Calculated properties

| compound | functional | remark | energy of the transition state relative to the gas-phase reactant [eV] |
|---|---|---|---|
| Al(CH3)Br2(a) → AlBr2(a) + CH3(a) on the molybdenum (321) surface | optB88-vdW//rev-vdW-DF2 | the same calculation in rev-vdW-DF2 missed its lab check; only an estimate, as no saddle converged; a reactant or product has no intact minimum | -1.76 |